First-principles data

Crystal & Space group & Method & Result \\
\hline
Ca$_{4}$GdO$_{4}$N & I4/m, tetragonal & r²SCAN & B$_{0}$ 121 GPa \\
Ba3AcMnFeTi2O12 & I41/amd & r²SCAN & largest atom-resolved magnetic moment 3.90 μ_B; μ$_{0M}$ 0.00 T; energy gain of the FM state over the most stable alternative spin configuration -14 meV per magnetic atom \\